DFT results

* TiSi2 (titanium disilicide) in Fddd, No. 70, nearest-neighbor C_{i}–V_{Si} pair, with a the shortest axis and c the longest: GGA-PBEsol (remark: not checked against measurements) formation energy relative to that of C on Si's site 0.11 eV, formation energy relative to that of C's most stable site (extreme Ti-rich limit, where a native defect costs no energy) 0.45 eV, formation energy relative to that of C's most stable site (extreme Si-rich limit, where a native defect costs no energy) 2.21 eV, formation energy relative to that of C's most stable site (chemical potentials midway between their two extremes) 1.33 eV